Computed values

ωB97M-V/SMD//B3LYP-D4 gives H₃O⁺-assisted hydrolysis of the Ta–N bond of TaO(OH)₂-NHTaO(OH)₂ (a model cluster for the oxidized tantalum nitride surface) in water (3 more waters included explicitly, 1 mol dm⁻³ etchant, proceeds by hydrolysis) (remark: this method missed its lab check; includes the metal's uptake of water; the metal may hold too few waters; forms with a further bridge, which can be much lower, were left out) a Gibbs energy of the reactant complex relative to the separated reactants (25 °C) of -132.2 kJ/mol, a Gibbs energy of the transition state relative to the separated reactants (Ta-N breaks, 25 °C) of -83.4 kJ/mol and a Gibbs energy of the product complex relative to the separated reactants (25 °C) of -175.0 kJ/mol.